Calculated properties

- a-SiO$_2$ with 4.1 surface OH sites per nm², band of the symmetric C-H stretch of CH3 bonded to C (mixed with the antisymmetric C-H stretch of CH2 bonded to C and N; one mode per cell) at the reacting site after the step (O)2Hf(NEtMe)2* + H2O → (O)2Hf(NEtMe)(OH)* + HNEtMe (earlier: Hf(NEtMe)4 binds at O-H and loses NEtMe as HNEtMe, then the grafted group loses NEtMe as HNEtMe to another O-H), 1.5 nm² cell: rev-vdW-DF2 (remark: not checked against measurements; one small patch, and a learned potential made the glass; the product may have lower forms) infrared intensity (per cell, field normal to the surface) 16 km/mol
- Si0.5Ge0.5(100), with OH on each dimer's Si and H on its Ge, on alternate sides of the row, band of the Si-O stretch of OH bonded to Si (2 modes per cell) at the reacting site after the step O-H* + MoO2Cl2 → O-MoO2Cl* + HCl, 1.2 nm² cell: r2SCAN+rVV10 (remark: not checked against measurements; one random arrangement of the alloy; the product may have lower forms) infrared intensity (per cell, field normal to the surface) 46 km/mol